First-principles data

With r2SCAN+rVV10, we obtain for the band of the rock of CH3 bonded to C (mixed with the C-O stretch of O bonded to C and Hf; the 2nd highest in wavenumber of 5 such; 2 modes per cell) at the reacting site after the step O-H* + Hf(OiPr)4 → O-Hf(OiPr)3* + iPrOH on α-cristobalite SiO2(101) with 4.9 single silanols per nm² (1.6 nm² cell) (remark: such values missed their lab check in r2SCAN+rVV10; the product may have lower forms) a harmonic wavenumber of the lowest mode in the band of 1126 cm^-1 and a harmonic wave number of the uppermost mode in the band of 1134 cm^-1.